Within r2SCAN, Nb2CAs MAX phase is found to have an atomic volume of 14.4 Å3/atom.

A random alloy of B0.933V0.067N [P6_3/mmc] was studied in r²SCAN+rVV10, where its atomic volume equals 9.6 Å3/atom.

Within r2SCAN, a random alloy of Lu2Ti0.5Sn1.5O7 [Fd-3m] is found to have an atomic volume of 12.2 Å3/atom.

A random alloy of Pt0.5Rh0.5 [Fm-3m] was studied in r2SCAN, where its atomic volume equals 14.5 Å3/atom.

A random alloy of ScS0.233As0.767 [Fm-3m] was studied in r2SCAN, where its atomic volume equals 19.9 Å3/atom.

A random alloy of Pb0.5Ir0.5O2 [P42/mnm] was studied in r2SCAN, where its atomic volume equals 12.4 Å3/atom.

Within r²SCAN+rVV10, Ga2 I6 Ra1 [R3] is found to have an atomic volume of 44.4 Å3/atom.

Within r²SCAN+rVV10, F7 K1 O4 Re2 [P2/c] is found to have an atomic volume of 13.7 Å3/atom.